PBEsol run on AuGaBi2 (P4/mmm, No. 123) (remark: without LO-TO splitting) finished: highest phonon wavenumber at q = 0 (without LO–TO splitting) = 102 cm⁻¹
AM05 run on CaCuAlSb2 (P3m1, No. 156), (0001) biaxial strain, ε = +0.75% finished: electronic density of states near the Fermi level (within about 0.2 eV) = 0.102 states/eV per atom
PBE+D3(BJ) run on MoSTe (P-3m1), +1.6% biaxial strain in the (0001) plane finished: lattice parameter a = 3.372 Å, cell length c = 12.85 Å, ρ = 6.708 g/cc, mean distance to the closest neighbouring atom = 2.527 Å, shortest Mo–neighbor distance in the first coordination shell = 2.433 Å, first-shell Mo bond distance (max.) = 2.714 Å
PBE run on Li2RhAl (F-43m, No. 216), +2.4% [110] uniaxial strain finished: electronic density of states near the Fermi level (within about 0.2 eV) = 0.337 states/eV per atom, mean magnitude of the group velocity on the Fermi surface = 7.653 10⁵ m/s